Simulation summary

Formula  Symmetry  System  Method  Electron affinity χ [eV]  measured
(001)-oriented silver pertechnetate surface  I41/a, No. 88  d_slab = 11.1 Å  WC  5.7  -
TlI  Cmcm  sheet, 4 layers  DFT (LDA)  3.4  TlI (Cmcm): electron affinity 3 eV
Bi3SbTe6  -  sheet  DFT-PBE  4.5  -
(11-20)-oriented wurtzite gallium phosphide surface  P63mc, No. 186  d_slab = 5.8 Å  PBEsol+D3(BJ)  4.5  GaP (F-43m): electron affinity 3.7 eV